When the Ta-Nb compound Ta₈Nb₅ in #2 is calculated with r2SCAN, the E_form is -0.01 eV atom⁻¹.

When the Zr-Ru-In compound Zr₆RuIn₂ in #189 is calculated with r2SCAN, the E_form is -0.36 eV atom⁻¹.

When ZrNbGaC (zirconium niobium gallium carbide) in #187 is calculated with r2SCAN, the E_form is -0.72 eV atom⁻¹.

We ran r2SCAN+rVV10 on C₆H₁₄ClNO₃Zn in #2 and found that its E_form is -0.46 eV atom⁻¹.